Calculated properties

LiAsBr₄ (C2/m, #12) by r2SCAN+D3(BJ) -> theoretical smallest direct gap 2.412 eV
ordered Mo₀.₅W₀.₅O₃ (Amm2, #38), biaxially strained by -0.8% in the (001) plane by HSE06@PBE -> theoretical smallest direct gap 3.111 eV